DFT results

[PBE+D3(BJ)] NbW2MoSe8 (Imm2), at 4.5 GPa (remark: doubtful): mean density of states in a window of roughly ±0.4 eV centred on E_F = 0.270 states/eV per atom
[MACE-MPA-0 (machine-learned potential)] Fe₆PtPd₅ (P4/mmm): ΔH_f = -0.08 eV atom⁻¹